{"compound": "HfPd6In", "space_group": "P4/mmm", "method": "DFT-PBEsol", "remark": "doubtful: the average over energy may be far from the value at the Fermi level itself, and can even change the other way", "density of states within about 0.4 eV of the Fermi level [states/eV per atom]": 0.488}
{"compound": "antiperovskite Ca3SnO", "system": "substitutional antimony on the tin site (SbSn), 1 in 8", "method": "DFT (r2SCAN)", "remark": "doubtful", "net spin moment of the cell [μB]": 0.250, "largest spin moment on one atom [μB]": 0.006}
{"compound": "Cu3 Ni4(100) surface", "space_group": "I4/mmm, tetragonal", "system": "3.7 Å film", "method": "HSE12s", "remark": "doubtful", "work function [eV]": 4.1}
{"compound": "YCuO3", "space_group": "Pbcm", "system": "S substituting for O (next to 2 Cu), 1 in 24", "method": "DD-PBE0", "computed widest gap near the Fermi level [eV]": 2.206, "computed gap between filled and empty levels [eV]": 2.206}
{"compound": "ordered ZnS0.8Se0.2", "space_group": "I-4, tetragonal", "method": "Stillinger-Weber (force field)", "shear modulus (Hill average) [GPa]": 28.44, "Young's modulus (Hill average) [GPa]": 76.14, "elastic constant C11 [GPa]": 114.6, "elastic constant C12 [GPa]": 61.84, "elastic constant C13 [GPa]": 61.93, "elastic constant C33 [GPa]": 107.5}
{"compound": "Mo4 Ta5(110) surface", "space_group": "I4/mmm, tetragonal", "system": "20.4 Å film", "method": "DFT-PBEsol", "density of states within about 0.2 eV of the Fermi level [states/eV per atom]": 0.746}
{"compound": "Ag1 Co3 Ir2(11-20) surface", "space_group": "P3m1, trigonal", "system": "4.0 Å film", "method": "DFT-PBEsol", "surface energy [J/m²]": 2.6}
{"compound": "As1 Au1 Te4", "space_group": "C2/m, monoclinic", "method": "vdW-DF3-opt2", "density of states within about 0.4 eV of the Fermi level [states/eV per atom]": 0.536}
{"compound": "In2 Zn1", "space_group": "Fm-3m, cubic", "method": "TM", "remark": "doubtful", "density of states within about 0.4 eV of the Fermi level [states/eV per atom]": 0.318}
{"compound": "O5 Ru2(100) surface", "space_group": "C2/m, monoclinic", "system": "7.7 Å film", "method": "BEEF-vdW", "work function [eV]": 6.1}
{"compound": "Se4 Sn3(001) surface", "space_group": "C2/m, monoclinic", "system": "6.2 Å film", "method": "HISS", "remark": "doubtful: it includes the strain energy of another functional's geometry", "surface energy [J/m²]": 0.3}
{"compound": "Si1 Ti1 W1", "space_group": "Pnma, orthorhombic", "method": "DFT (r2SCAN)", "density of states within about 0.4 eV of the Fermi level [states/eV per atom]": 0.438}
{"compound": "Co1 Mo2 Rh1", "space_group": "P4/mmm, tetragonal", "system": "substitutional niobium on the molybdenum site (NbMo), 1 in 16", "method": "DFT (r2SCAN)", "density of states within about 0.4 eV of the Fermi level [states/eV per atom]": 0.667}
{"compound": "B2 C2 Y1", "space_group": "I4/mcm, tetragonal", "system": "substitutional tantalum on the yttrium site (TaY), 1 in 8", "method": "DFT-PBEsol", "density of states within about 0.4 eV of the Fermi level [states/eV per atom]": 0.168}
{"compound": "Ba2 In1 Zn1(110) surface", "space_group": "Fm-3m, cubic", "system": "14.5 Å film", "method": "hybrid DFT (HSE06)", "density of states within about 0.2 eV of the Fermi level [states/eV per atom]": 0.795}
{"compound": "ordered MgIn0.5Ga0.5", "space_group": "P4/mmm, tetragonal", "system": "substitutional zinc on the indium site (ZnIn), 12.5% Zn", "method": "HSEsol", "density of states within about 0.4 eV of the Fermi level [states/eV per atom]": 0.325}
{"compound": "Ti2In2AgAl3", "space_group": "Pmmm", "method": "DFT (r2SCAN)", "mean distance from In to its 12 nearest neighbours [Å]": 2.911}
{"compound": "C2 Co1 La1", "space_group": "Cc, monoclinic", "system": "substitutional manganese on the cobalt site (MnCo), 1 in 8", "method": "AM05", "remark": "doubtful: the moment doesn't fit the electron count, so bands are partly filled on this k-mesh", "net spin moment of the cell [μB]": 1.869, "largest spin moment on one atom [μB]": 1.990}
{"compound": "Ge1 In1 Mg2 Sr1", "space_group": "I4mm, tetragonal", "method": "DFT (r2SCAN)", "density of states within about 0.4 eV of the Fermi level [states/eV per atom]": 0.253}
{"compound": "As1 N1 Ti2(11-20) surface", "space_group": "R3m, rhombohedral", "system": "7.8 Å film", "method": "r2SCAN+D3(BJ)", "density of states within about 0.2 eV of the Fermi level [states/eV per atom]": 0.423}
{"compound": "Au3Cu2", "space_group": "Immm", "method": "SevenNet-0 (machine-learned potential)", "remark": "doubtful: it relaxed to a cell whose proportions differ from the given one's by over 8%", "shear modulus (Hill average) [GPa]": 18.82, "Young's modulus (Hill average) [GPa]": 53.91, "Poisson's ratio (Hill average)": 0.432, "longitudinal speed of sound in a polycrystal [km/s]": 3.228, "transverse speed of sound in a polycrystal [km/s]": 1.114, "elastic Debye temperature [K]": 150.5}
{"compound": "Ag1 In1 Mg2 Se4(010) surface", "space_group": "Cm, monoclinic", "system": "4.3 Å film", "method": "DFT-PBEsol", "surface energy [J/m²]": 0.3}
{"compound": "Ir3 Ru1", "space_group": "Pm-3m, cubic", "system": "neutral boron at an interstitial site (B_i), 32-atom cell, Ru-rich", "method": "r2SCAN+SOC", "remark": "doubtful: it includes the strain energy of another functional's geometry", "defect formation energy [eV]": 0.9}
{"compound": "skutterudite LaRu4As12", "system": "substitutional lead on the arsenic site (PbAs), 1 in 24", "method": "MS-PBEl", "remark": "doubtful: it includes the strain energy of another functional's geometry", "substitution energy [eV]": 1.8}
{"compound": "Cr1 N3 Zr2(010) surface", "space_group": "Immm, orthorhombic", "system": "4.5 Å film", "method": "PBEsol+DMFT", "largest lasting moment of a d shell in the paramagnet [μB]": 3.154, "largest instantaneous moment of a d shell [μB]": 3.398}
{"compound": "MgC2", "space_group": "P42/mnm", "system": "(110) surface, 11.1 Å film", "method": "DFT (r2SCAN)", "ionization potential [eV]": 6.6}
{"compound": "Pd1 Sr2(101) surface", "space_group": "I4/mcm, tetragonal", "system": "5.1 Å film", "method": "DFT (r2SCAN)", "density of states within about 0.2 eV of the Fermi level [states/eV per atom]": 0.538}
{"compound": "BaNiGe", "space_group": "Cmce", "system": "(001) surface, 7.7 Å film", "method": "DFT-PBEsol", "surface energy [J/m²]": 1.1}
{"compound": "Al1 Au1 La4 Zn2", "space_group": "C2/m, monoclinic", "method": "PET-OMAD-S (machine-learned potential)", "remark": "doubtful: this method may have relaxed the cell to another structure than the given one", "volume [Å³ per atom]": 25}
{"compound": "As1 Cd1 Ga1 S1", "space_group": "R3m, rhombohedral", "method": "MVS", "computed widest gap near the Fermi level [eV]": 1.953, "computed gap between filled and empty levels [eV]": 1.953}
{"compound": "Mg3HfTi2N6", "space_group": "C2/m", "method": "DFT (r2SCAN)", "hole mass (harmonic mean over directions) [m_e]": 0.435}
{"compound": "ordered La2Te0.75S2.25", "space_group": "C2, monoclinic", "method": "PET-OMat-S+D3(BJ) (machine-learned potential)", "shear modulus (Hill average) [GPa]": 16.71, "Young's modulus (Hill average) [GPa]": 43.70, "highest zone-centre vibration of the computed cell [cm⁻¹]": 297.4, "energy of mixing from La2Te3 and La2S3 in the Fddd structure [meV/atom]": 1.023, "Poisson's ratio (Hill average)": 0.308, "longitudinal speed of sound in a polycrystal [km/s]": 3.615}